First-principles data

tetragonal TiO2 (titanium(IV) oxide) (space group I41/amd), anatase structure, uniaxial tension along [110], all other stress components relaxed | r²SCAN (remark: past the first instability in r2SCAN) | minimum Ti–O distance at maximum stress among atoms that are neighbors in the unstrained crystal: 1.83 Å | max. Ti-O interatomic distance at max. stress (zero-strain neighbor list): 2.29 Å